Compound  Symmetry  System  Method  Result
pilsenite (Bi4Te3)  No. 166  -3% biaxial strain in the (0001) plane  DFT-LDA  elastic strain energy 13.62 meV/atom; mean in-plane normal stress in the tension-positive convention -2.260 GPa
WMo3Se8  No. 25  +2.4% shear strain between [100] and [010]  PET-MAD-S 1.6+D3(BJ) (machine-learned potential)  elastic strain energy 0.405 meV/atom; σ_shear 0.311 GPa
high tridymite (SiO2)  -  +1.2% biaxial strain in the (0001) plane  Vashishta (force field)  elastic strain energy 1.424 meV/atom; mean in-plane normal stress in the tension-positive convention 1.097 GPa
Fe6Ga2C  No. 123  -2.4% biaxial strain in the (100) plane  PET-OMat-S (machine-learned potential)  elastic strain energy 13.10 meV/atom; mean in-plane normal stress in the tension-positive convention -8.108 GPa